Computed values

Calculations on a neutral ruthenium vacancy defect in tetragonal RhRuSr₂Ge₂ (P4̄m2) (24-site supercell, all Δμ = 0 relative to the elemental phases) with r2SCAN yield a formation enthalpy of 1.13 eV. With r2SCAN, we obtain for monoclinic AgNaRaSiS₄ (C2) a median ħω of optical transitions of 6.873 eV and a mixing energy relative to RaAg₂SiS₄ and RaNa₂SiS₄ in the I222 structure of -3.771 meV per atom. Calculations on the (001) face of orthorhombic SnMgSr (Pnma) (thickness t = 13.1 Å) with r2SCAN yield a calculated smallest valence-to-conduction band gap at the same k-point of 0.370 eV. Calculations on the (010) face of orthorhombic Ga₃La₃Ge (Imm2) (thickness t = 4.4 Å) with PBEsol yield a workfunction of 3.18 eV. Calculations on hexagonal Sn₂Ni₄YLa (P6̄m2) with PBEsol yield a second-order elastic constant C33 of 96.95 GPa, a second-order elastic constant C44 of 42.09 GPa, an isotropic Poisson ratio (VRH) of 0.302, a longitudinal sound velocity vl (polycrystalline) of 4.305 km s⁻¹, an aggregate shear-wave velocity VS of 2.292 km s⁻¹ and a Debye temperature (elastic) of 290.4 K. Calculations on orthorhombic SnSrO₃ (Cmcm) with r2SCAN+D3(BJ) yield an enthalpy of formation of -2.48 eV/atom. Calculations on the (010) face of monoclinic SnCsF₂Br (Cm) (thickness t = 10.7 Å) with r2SCAN (remark: doubtful: it includes the strain energy of another functional's geometry) yield a γ_surf of 0.11 J m⁻². With PET-OMat-S+D3(BJ) (machine-learned potential), we obtain for monoclinic Sb₄SeTe₅ (P2/m) a volume per atom of 30.9 Å³ per atom.